Calculated properties

At the harmonic transition-state theory on r2SCAN+rVV10//rev-vdW-DF2 level, the reaction Si3H8* → SiH3SiH2* + SiH3* on Si-terminated NiSi2(111) precovered with 8.7 Cl per nm² (1.15 nm² cell) (remark: the same calculation in rev-vdW-DF2 missed its lab check on clean surfaces' barriers; the surface itself rearranges; no saddle, and the path may rise further) shows a log10 of the forward rate constant in s⁻¹ (200 °C) of -16.4, a log10 of the forward rate constant in s⁻¹ (300 °C) of -11.1, a log10 of the forward rate constant in s⁻¹ (400 °C) of -7.3 and a log10 of the reaction probability per collision from the gas (300 °C, if the layer doesn't block it) of -24.5.

According to RPBE on rescaled r2SCAN geometries, a free-standing 2.99 nm thick (10-10) film of trigonal Pt2Al3 intermetallic (#164) (thickness 25 atomic layers, two Al-terminated surfaces, T = 300 K, I ∥ [1-210]) (remark: not checked against measurements) has a ballistic conductance per width (Fermi level shifted by -0.2 eV) of 18.2 G₀/nm, a ballistic conductance per width (Fermi level shifted by -0.1 eV) of 16.6 G₀/nm, a ballistic conductance per width (Fermi level shifted by +0.1 eV) of 15.5 G₀/nm and a ballistic conductance per width (Fermi level shifted by +0.2 eV) of 15.6 G₀/nm.

At the r2SCAN molecular dynamics level, the recoil ejection of Si from the surface of bare CoSi2(111), ending in a Si-Co-Si trilayer (kick along the outward normal to the Si atom, which has 3 Si-Si and 3 Si-Co bonds to the surface and is outermost, 1.10 nm² cell at 0 K, one trajectory after a recoil of 6.962 eV) shows a kinetic energy of the Si along the normal (at 7.9 fs) of 6.35 eV, a kinetic energy of the Si along the normal (at 16.46 fs) of 5.01 eV, a kinetic energy of the Si along the normal (at 24.56 fs) of 3.77 eV, a kinetic energy of the Si along the normal (at 36.2 fs) of 2.37 eV, a kinetic energy of the Si along the normal (at 50.89 fs) of 1.49 eV and a kinetic energy of the Si along the normal (at 66.29 fs) of 0.95 eV.

At the r2SCAN level, Cl substituting for Rh at the Σ5 (310)[001] symmetric tilt grain boundary in RhAl with the CsCl structure (one solute per 0.84 nm² of GB, occupying the most loosely packed Rh site) (remark: not checked against measurements; the solute relaxes over 1 Å off that site) shows a segregation energy from a substitutional site in bulk RhAl (negative if bound) of -1.75 eV.

According to LDA, polar orthorhombic (Pca2_1) HfO2, Sr on 3.12% of cation sites, compensating O vacancies on 1.56% of O sites, uncompensated O vacancies on 1.56% of O sites (stress-free, one Hf31SrO62 SQS, monodomain, 1 = long axis, 3 = polarization direction with fluorite as the nonpolar reference) (remark: not checked against measurements) has a piezoelectric constant e33 of -1.55 C/m², a piezoelectric constant e31 of -1.03 C/m², a piezoelectric constant e32 of -1.36 C/m², a piezoelectric constant e15 of -0.11 C/m² and a piezoelectric constant e24 of 0.68 C/m².

At the PBEsol ΔSCF on r2SCAN geometries level, a carbon–germanium defect pair (C_N–Ge_Al) in wurtzite AlN (#186) (charge -2, atom: Al with 3 N at 1.91 to 1.92 Å and 1 C at 1.92 Å, 1.9 Å from the defect) (remark: such values missed their lab check, which had only other elements) shows a core-level Al 2p binding-energy shift (relative to the perfect crystal) of -1.34 eV.

At the HSE06 on r2SCAN geometries level, an O atom (bonded to 1 Ga and 2 Zn; to 2 Ga and 2 Zn without the defect; 1.75 Å from the defect) at an O vacancy (charge +2; the missing O was bonded to 2 Ga and 2 Zn; nearest metals Ga at 2.0 Å, Zn at 2.4 Å, Ga at 2.8 Å, Zn at 2.9 Å and Zn at 3.3 Å) in a-InGaZnO (In:Ga:Zn = 1:4:1) (remark: such values missed their lab check; a learned potential made the glass) shows a quadrupole coupling C_Q of ¹⁷O of -5.58 MHz.

According to HSE06, a gold–antimony defect pair (Au_Si–Sb_Si) in diamond cubic Si (charge 0, spin 1, about C3v symmetry, nucleus: Si with 4 Si at 2.35 to 2.37 Å, 3.83 Å from the atom with the most spin, mean of 6 alike) (remark: the ground state is unsure; the isotropic part lacks core polarization) has an isotropic ²⁹Si hyperfine coupling a of -7.35 MHz and an axial ²⁹Si hyperfine coupling b (A∥ = a + 2b) of -2.05 MHz.

According to rev-vdW-DF2, the WSi2(112) surface reaction WCl6* → WCl5* + Cl* (tetragonal structure, Si-terminated slab, 6.4 at./nm² of preadsorbed Cl) (slab area 1.24 × 10⁻¹⁴ cm² per cell) (remark: the layer has a lower arrangement that the search missed; the barrier may be too high, as the path starts above the reactants' lowest state; the surface itself rearranges; the layer rearranges into a higher form than its reference, and a lower one may exist; may include a further rebuilding of the surface) has a W-Cl distance in the transition state (breaking bond) of 3.05 Å, a magnitude of the transition state's imaginary frequency (rigid slab) of 23 cm-1, a net Bader charge on the adsorbate in the transition state of -0.99 e and a zero-point correction to the forward barrier of -0.01 eV.

At the r2SCAN+rVV10 on r2SCAN geometries level, an extra Bi atom in amorphous La2O3 (charge -1, Fermi level at mid-gap, mean over cells' lowest sites) (remark: not checked against measurements; a learned potential made the glass; the glass settled further in some cells) shows a solution energy (against bulk Bi) of 0.49 eV and a solution energy (against a free Bi atom) of -2.06 eV.

According to HSE06, substitutional N on an O site with added H near the amorphous HfO2/amorphous In2O3 interface (in the amorphous In2O3, 0.6 Å away from interface 1) (remark: one site in one model) has a net spin moment (charge state 0) of 0.00 μB.

According to r2SCAN ΔSCF on r2SCAN+rVV10 geometries, an N atom (in C7H11HfN; bonded to 2 C and Hf; accepting 2 H bonds from O) of the adsorbed product of the step O-H* + O-Hf(C5H5)(NMe2)2* → (O)2Hf(C5H5)(NMe2)* + HNMe2 (earlier: HfCp(NMe2)3 binds at O-H and loses NMe2 as HNMe2) on hydroxylated (0001) surface of hexagonal La2O3 with 10.0 OH groups per nm² (0.83 nm⁻² coverage) (remark: its lab check passed, but had no case like this; one of several forms of this termination; the surface is metastable, as it has a lower form; the product may have lower forms; a little less sure, as it converged slowly) has a core-level N 1s binding energy (from the vacuum level of the adsorbate-free surface, calibrated to one measured line) of 401.95 eV.

According to HSE06 on r2SCAN geometries, the recoil ejection of SiF(OH) from the surface of SiO2 (α-cristobalite) (101) having 4.9 F per nm², with HF added at 0.6 per nm² (recoil group: whole SiF(OH), direction: outward normal, Si-O bonds to surface: 2, depth of group's Si below highest atom: 1.47 Å, cell: 1.63 nm², temperature: 0 K) (remark: not checked against measurements) has a frozen-atom removal energy (to take neutral SiF(OH) far away with every atom frozen) of 10.50 eV.

According to rev-vdW-DF2, CH2N adsorbed on Al-terminated D023-ZrAl3(110) has a net Bader charge on the adsorbate of -1.71 e, a work function change on adsorption (one adsorbate per 1.47 nm²) of -0.10 eV and a highest harmonic wavenumber of the adsorbate of 2985 cm-1.

At the ωB97M-V//ωB97X-D3(BJ) level, the gas-phase dissociative ionization e⁻ + Y(NH2)(NMe2)2 → Y(NH2)(NMe2) + NMe2⁺ (rearranged) + 2 e⁻ (remark: not checked against measurements) shows a thermochemical threshold energy at 0 K of 9.37 eV.

At the r2SCAN molecular dynamics level, one impact of a neutral 15 eV Ar atom on chlorinated HfO2(-111) (monoclinic) with 2.3 terminal Cl and 6.9 bridging Cl per square nanometre (incident along the normal, aimed at a point 0.1 Å from the highest atom, which is Cl, on a line that passes 0.07 Å from Cl 2.1 Å above the top and 0.70 Å from Hf 0.2 Å below the top, slab at 0 K, at the moment of the greatest force on the projectile) (remark: one trajectory, not a mean) shows a force on the projectile of 20.7 eV/Å, a distance from the projectile to the nearest Cl atom of 1.82 Å and a depth of the projectile (below the host's highest atom, negative above it) of -3.68 Å.

At the r2SCAN + T-matrix and Boltzmann transport level, the aluminum interstitial in zinc-blende BN (defects of charge +1 at 1 × 10²⁰ cm⁻³, no scattering by free electrons or holes) (remark: this method missed its lab check on dopants that give free carriers; the defect's scattering is probably a little low) shows a lattice thermal conductivity at 300 K (with only the defect's force-constant change, as if it had no mass) of 244 W/(m K).

According to PBEsol on HSE06 geometries, Be on C's site next to interstitial H in C (Fd-3m) (charge 0, spin 1/2, about Cs symmetry, nucleus: C with 4 C at 1.50 to 1.56 Å, 1.5 Å from the atom with the most spin) (remark: probably depends on the cell's size) has an isotropic ¹³C hyperfine coupling a of -4.06 MHz, an axial ¹³C hyperfine coupling b (A∥ = a + 2b) of 2.10 MHz and a net spin on the atom (in its Voronoi cell) of 0.012 electrons.

At the DLPNO-CCSD(T)/CBS//B3LYP-D4 plus ωB97M-V/SMD solvation with no outer waters level, the formation of [Sc(C2O4)2(H2O)3]⁻ from [Sc(C2O4)(H2O)5]⁺ and C2O4²⁻ in aqueous solution with release of 2 H2O (ligand, in any protonation state: oxalate) (remark: the same calculation in ωB97M-V/SMD missed its lab check; the method's mean absolute error on like measurements is 9.5 log units) shows a log10 of the binding constant at 25 °C of 17.3.

According to harmonic transition-state theory on optB88-vdW//rev-vdW-DF2, the reaction Ru(tmm)(CO)3* → Ru(CH2C(CH)CH2)(CO)3* + H* on Al-terminated RuAl(100) precovered with 22.3 Ru per nm² (1.61 nm² cell, tmm: trimethylenemethane) (remark: the same calculation in rev-vdW-DF2 missed its lab check on clean surfaces' barriers; the program warned about an electronic state; the search may have missed a lower arrangement of the layer; may be too fast, as any rise to the separated fragments isn't counted) has a log10 of the reaction probability per collision from the gas (300 °C) of 0.0.

At the HSE06 level, the Al_Si substitutional defect near the Si3N4/Al0.25Ga0.75N interface, polar-face model (1.7 Å into the a-Si3N4 layer from interface 1 with the (0001) metal face of Al0.25Ga0.75N, bonded to 4 N) (remark: one site in one model; shallow levels aren't counted) shows a stable charge with the Fermi level at the VBM of Al0.25Ga0.75N of 1 e and a stable charge with the Fermi level at the CBM of Al0.25Ga0.75N of -1 e.

At the r2SCAN level, an O atom (bonded to 4 Zn; 3.25 Å from the defect) at interstitial H (charge -1; as a hydroxyl; nearest metals Zn at 2.4 Å, Zn at 2.7 Å, Zn at 2.7 Å, In at 2.8 Å and In at 2.9 Å) in indium zinc oxide (amorphous, 1 In per 3 Zn) (remark: not checked against measurements; a learned potential made the glass; it may ionize in a larger cell; metals trap two of the electrons, and in HSE06 such forms are almost never as stable as charge +1; includes a lasting rearrangement of the glass; without the cell's charged background, about 0.2 eV higher per unit of positive charge; with the core hole its sign may differ) shows an initial-state O 1s binding-energy shift (relative to its element's mean in the defect-free film) of 0.31 eV and an initial-state O 1s binding-energy shift (relative to the same atom without the defect) of 0.33 eV.

At the HSE06 level, Na on Mg's site next to interstitial H in MgO (Fm-3m) (charge -1, spin 1/2, about C3v symmetry, nucleus: Na with 1 H at 1.84 Å and 6 O at 2.18 to 2.30 Å, part of the defect, 1.84 Å from the atom with the most spin) (remark: this charge is never the stable one; the isotropic part lacks core polarization) shows a principal ²³Na hyperfine value (smallest in size) of -1.73 MHz, a principal ²³Na hyperfine value (middle in size) of -1.73 MHz and a principal ²³Na hyperfine value (largest in size) of 12.4 MHz.

According to CCSD(T)//ωB97X-D3(BJ), the gas-phase dissociative ionization e⁻ + La(OH)(OEt)2 → La(OEt)2⁺ + OH + 2 e⁻ (remark: not checked against measurements) has a thermochemical threshold energy at 0 K of 9.88 eV.

At the r2SCAN level, boron interfacial diffusion at the coincidence-lattice interface of Mo(110) against Ti-terminated TiN(111) (14:13 coincidence cell, rotation angle 0.8°, TiN strained by 0.2% and -2.7%) (remark: this method missed its lab check; an idealized interface) shows a segregation energy from its most stable site in bulk Mo (negative if bound) of -1.94 eV.

At the r2SCAN level, a Zn atom (bonded to 4 O; 3.89 Å from the defect) at an O vacancy holding two H (charge 0; as two H on metals; the missing O was bonded to 2 Ga and 1 Zn; nearest metals Ga at 1.8 Å, Zn at 2.0 Å, Ga at 2.8 Å, Zn at 3.2 Å and Zn at 3.3 Å) in gallium zinc oxide (amorphous, 1 Ga per 5 Zn) (remark: not checked against measurements; a learned potential made the glass; includes a lasting rearrangement of the glass; with the core hole its sign may differ) shows an initial-state Zn 1s binding-energy shift (relative to its element's mean in the defect-free film) of 0.15 eV and an initial-state Zn 1s binding-energy shift (relative to the same atom without the defect) of -0.08 eV.

According to r2SCAN, an In atom (bonded to 4 O; to 5 O without the defect; 3.77 Å from the defect) at an O vacancy with one H 3.2 Å away (charge -1; as H on metal; the missing O was bonded to 2 In, 1 Ga and 1 Zn; the metals nearest to the vacant site are Ga at 1.5 Å, In at 1.9 Å, In at 2.1 Å, Ga at 3.7 Å and In at 3.8 Å) in a-InGaZnO (In:Ga:Zn = 4:1:1) (remark: not checked against measurements; a learned potential made the glass; it may ionize in a larger cell; metals trap two of the electrons, and in HSE06 such forms are almost never as stable as charge +1; includes a lasting rearrangement of the glass; without the cell's charged background, about 0.2 eV higher per unit of positive charge; with the core hole its sign may differ) has an initial-state In 1s binding-energy shift (relative to its element's mean in the defect-free film) of 0.05 eV and an initial-state In 1s binding-energy shift (relative to the same atom without the defect) of -0.35 eV.

According to DD-PBE0 on HSE06 geometries, a carbon–gallium defect pair (C_As–Ga_As) in zinc-blende GaAs (charge 0, spin 1/2, about Cs symmetry, nucleus: Ga with 4 As at 2.45 to 2.46 Å, 6.17 Å from the atom with the most spin, mean of 2 alike) (remark: probably depends on the cell's size; the isotropic part lacks core polarization) has an isotropic ⁶⁹Ga hyperfine coupling a of 14.0 MHz and an axial ⁶⁹Ga hyperfine coupling b (A∥ = a + 2b) of 5.90 MHz.

According to TASK on r2SCAN+rVV10 geometries, P-doped 2H-WSe2 (P63/mmc) with 1% of Se sites substituted (3.2×10²⁰ cm⁻³) (layered bulk, neutral dopants in a periodic supercell, undoped r2SCAN+rVV10 lattice parameters, without SOC) (remark: not checked against measurements; the sampled k-points may miss some valleys) has a Fermi level below the valence band edge of 0.163 eV and a Fermi level below the conduction band edge of 1.502 eV.

At the r2SCAN+rVV10 level, the reaction Nb-O + NH3 → Nb-NH2 + H-O of one molecule with one Nb-O bond in Nb2O5 glass (in the pre-reactive complex for attack at Nb in 7-fold O coordination, at a typical 2.05 Å bond to a leaving O that links 2 Nb at an angle of 110°) (remark: a learned potential made the glass; other bonds change too) shows a distance from the attacked Nb to the leaving O of 2.06 Å, a distance from the attacked Nb to the molecule's N of 4.60 Å, a distance from the molecule's N to the transferred H of 1.02 Å and a distance from the leaving O to the transferred H of 5.06 Å.

According to HSE06 band edges on the r2SCAN+rVV10 line-up, a shorted capacitor of polar (Pca21) ZrO2 (111) between Ru(0001) electrodes (6 cation planes thick, hcp Ru strained to fit the film, abrupt single-domain model, polarization counted from cubic fluorite, with 1/2 O removed for each outermost cation at its top interface, polarized toward the top interface) (remark: this method missed its lab check) has an electron barrier (interface that the polarization points away from) of 1.97 eV, an electron barrier (interface that the polarization points toward) of 1.83 eV, a hole barrier (interface that the polarization points away from) of 3.56 eV and a hole barrier (interface that the polarization points toward) of 3.69 eV.

At the HSE06 on r2SCAN geometries level, an O atom (bonded to 1 In and 2 Ga; 2.76 Å from the defect) at an O vacancy (charge 0; the missing O was bonded to 3 Ga; nearest metals Ga at 1.4 Å, Ga at 1.7 Å, Ga at 2.8 Å, Ga at 3.1 Å and Ga at 3.3 Å) in indium gallium oxide (amorphous, 1 In per 5 Ga) (remark: such values missed their lab check; a learned potential made the glass; includes a lasting rearrangement of the glass) shows a quadrupole coupling C_Q of ¹⁷O of 6.35 MHz.